First-principles data

According to DFT-PBE, monoclinic BiAlO3 in C2/m, #12 has a shortest interatomic distance d_min of 1.870 Å.
At the DFT-PBEsol level, a neutral iron antisite on the aluminum site (Fe_Al) in cubic Fe3Al in Fm-3m, #225 (32-atom supercell, Fe-rich conditions) shows an E_f of 0.06 eV.
According to DFT-PBE, hexagonal Ni2SSe in P-6m2, #187 has an elastic constant C13 of 95.37 GPa, an elastic constant C33 of 180.8 GPa, an elastic constant C44 of 3.37 GPa and a Poisson's ratio (Voigt–Reuss–Hill average) of 0.452.
According to r2SCAN+rVV10, orthorhombic KCNS(010) (film thickness 6.6 Å) has an E_vac − E_CBM of 1.58 eV.